one HCl molecule on free-standing graphene with a ten-atom hole (two fused rings) whose 8 rim atoms each carry one H
functional: r2SCAN+rVV10
ZPE corr. at the pass-through TS vs. free gas: 0.041 eV